Calculated properties

| Crystal | Case | Functional | Remark | Result |
|---|---|---|---|---|
| gaseous BClI | name: chloroiodoboron | ωB97M-V//ωB97X-D3(BJ) | not checked against measurements | IP_vert 8.14 eV; vertical electron affinity 0.92 eV; adiabatic electron affinity EA_ad 1.76 eV; VDE (anion) 2.60 eV |
| gaseous TeMe2 | name: dimethyltellurium | PBE0-D3(BJ)//ωB97X-D3(BJ) | not checked against measurements | IP_vert 7.75 eV; adiabatic ionisation potential (AIP) 7.72 eV |